Simulation summary

formula, space group, system, method, remark, result
tetragonal GeSiC, #119, "(1 0 0) surface plane, 5.0 Å film", DFT-PBEsol, doubtful, density of states within about 0.2 eV of the Fermi energy 0.426 states/eV per atom
rhombohedral Mo₃V₃Si₂, #155, "(101̄0) surface plane, 7.8 Å film", DFT (r2SCAN), -, density of states within about 0.2 eV of the Fermi energy 0.848 states/eV per atom
ScZr4N5, I4/m, -, DFT (r2SCAN), -, density of states within about 0.2 eV of the Fermi energy 0.273 states/eV per atom
tetragonal PtFe₄, #87, "(1 1 0) surface plane, 9.2 Å film", HISS, -, density of states within about 0.2 eV of the Fermi energy 0.233 states/eV per atom; spin polarization P close to the Fermi level 5.47 %; highest spin moment of any atom 3.366 μB
MnCo3, R-3m, "(0001) surface, 9.9 Å film", DFT-PBEsol, -, density of states within about 0.2 eV of the Fermi energy 1.607 states/eV per atom; spin polarization P close to the Fermi level 25.05 %
rutile VO2, P42/mnm, -, DFT (r2SCAN), -, density of states within about 0.2 eV of the Fermi energy 0.454 states/eV per atom; spin polarization P close to the Fermi level 100 %; highest spin moment of any atom 0.960 μB
tetragonal Ni₂NbSi₂, #139, -, HISS, -, density of states within about 0.2 eV of the Fermi energy 0.263 states/eV per atom
tetragonal AlPtCoIr, #99, -, DFT (LDA), -, density of states within about 0.2 eV of the Fermi energy 0.900 states/eV per atom; average Fermi velocity 2.838 10⁵ m/s; spin polarization P close to the Fermi level -55.65 %; highest spin moment of any atom 1.839 μB